DFT results

According to r2SCAN+rVV10, Rb2Pu2ZrTe6 in C2/m has a largest local spin moment inside an integration sphere of 4.95 Bohr magnetons. At the r2SCAN+rVV10 level, Ba2MnTe3 in Pnma shows a largest local spin moment inside an integration sphere of 4.30 Bohr magnetons and an energy by which the best altermagnetic configuration is favored over the best non-altermagnetic one of -29 meV per magnetic atom.